Calculated properties

| formula | space group | theory | result |
|---|---|---|---|
| hexagonal barium gallate | P6_322, #182 | r2SCAN meta-GGA | formation enthalpy -2.41 eV atom⁻¹ |
| cubic IrAgRb2Cl6 | Fm-3m, #225 | r2SCAN meta-GGA | ε_elec from r2SCAN 4.22 |
| monoclinic Hg8MnO | C2/m, #12 | GGA-PBEsol | highest magnetic moment on any atom 3.47 Bohr magnetons; magnetisation μ0M 0.00 T; magnitude of the spin polarization at the Fermi level 0.0 %; energy gain of the FM state over the most stable alternative spin configuration -128 meV per magnetic atom |
| LuSbO4 | I41md | r2SCAN meta-GGA | shear elastic modulus 74 GPa; Young's modulus 195 GPa |
| monoclinic SrRaI4 | P2_1, #4 | the Bethe-Salpeter equation (on r2SCAN's bands) | BSE binding energy of the lowest singlet exciton 0.552 eV |
| hexagonal Fe3Ba2NaO9 | P6_3/mmc, #194 | r2SCAN+U | net spin moment 0.00 μB/atom |
| triclinic POCl5 | P-1, #2 | r2SCAN+D4 | calculated density 2.02 g cm⁻³; signed distance to the hull of all other phases (positive above) 18 meV per atom |
| monoclinic Bi3SnAuRh | Cm, #8 | r2SCAN meta-GGA | atomic volume 25.5 Å3/atom |